{"compound": "SrCuF₆", "space_group": "R3̄m, no. 166", "method": "DFT (r2SCAN)", "unscreened Drude plasma frequency ħω_p [eV]": 1.70, "lowest principal unscreened plasma frequency [eV]": 1.42, "lowest plasmon energy [eV]": 1.07, "transparency window width above the plasmon energy [eV]": 0.13, "solar absorptance of an opaque sample [%]": 80, "visible light transmission (VLT) through a 10 nm film [%]": 75}
{"compound": "CuScSb2S5", "space_group": "Cmc21", "method": "r2SCAN+rVV10 shifted to the HSE06 gap", "n_a(589 nm)": 3.58, "n (E ∥ b, λ = 589 nm)": 3.31, "refractive index along the c axis at 589 nm": 3.43}
{"compound": "Na₃Ho₃SnS₈", "space_group": "R3̄m, no. 166", "method": "DFT (r2SCAN)", "remark": "4f levels left out", "calculated bandgap [eV]": 1.16}
{"compound": "NbV₂Ga₂", "space_group": "P4/mbm, no. 127", "method": "DFT (r2SCAN)", "N(E_F) [per eV per atom]": 0.44}